{"compound": "(101)-oriented Ni2Ba3O6 surface", "space_group": "#139", "system": "thickness t = 11.4 Å", "method": "r2SCAN meta-GGA", "specific surface energy [J m-2]": 0.71}